[r2SCAN] BiAlO₃ (space group Pcca): Bi 6s electron count per atom (filled states) = 1.7, bismuth 6s band centre (filled states only, valence band top at zero) = -8.24 eV, Bi 6p electron count per atom (filled states) = 1.4, bismuth 6p band centre (filled states only, valence band top at zero) = -3.87 eV, Al 3p electron count per atom (filled states) = 0.7, aluminum 3p band centre (filled states only, valence band top at zero) = -3.95 eV